Calculated properties

Crystal & Space group & System & Theory & Remark & Mean electron effective mass [m_e] \\
\hline
RbInP & C2/m & - & optB88-vdW & - & 0.32 \\
Cs2LiCrBr6 & P-3m1 & - & BLYP & doubtful & 1.76 \\
Rb2HgGeSe4 & I-42m & - & GGA-PBEsol & - & 0.43 \\
Hf4ZrTiN4O6 & Cm & - & r²SCAN & - & 1.66 \\
Ti3Ni4Bi4 & I-42m & - & GGA-PBEsol & - & 0.66 \\
Mg3Sn5O8 & Cmm2 & two-dimensional crystal, 1 layer & r2SCAN+D3(BJ) & - & 0.63 \\
NiBi2F8 & C2/m & - & rVV10 & not the ground state; doubtful & 7.36 \\
Cd6S2Se3Te & P31m & - & PBEsol+D3(BJ) & - & 0.07 \\
Rb2AsOF5 & I4mm & - & N12 & - & 0.97 \\
YPSe4 & P-1 & sheet, 1 layer & r2SCAN+D3(BJ) & - & 0.88 \\
SrSbVO5 & P-1 & - & GGA-PBEsol & - & 2.29 \\
W2S3Te & C2/m & sheet, 2 layers & r2SCAN-L & - & 0.46 \\
SiSb2Te4 & R-3m & two-dimensional crystal, 2 layers & optPBE-vdW & - & 0.08 \\
BaPb2SrO4 & Cmmm & - & r2SCAN+rVV10 & doubtful & 0.16 \\
K4Au4Se7S & Imm2 & - & v2-sregTM & - & 0.67 \\
Li4BaSrO4 & C2/m & - & r²SCAN & doubtful & 0.87 \\